Computed values

According to r²SCAN, cleavage along a (10$\bar{1}$0) plane doped with Y at Ga sites in gallium(III) nitride (GaN) (P6$_{3}$mc, no. 186) (wurtzite, 1.51 Y atoms/nm² (1 per 4 primitive surface cells), charge-neutral supercell, cleaved across an interlayer spacing of 1.84 Å, both faces terminated by Ga and N, Y at the relaxed surface after cleavage) (remark: may be a surface state) has a depth of the highest filled level below the vacuum level (of the face with Y) of 4.49 eV.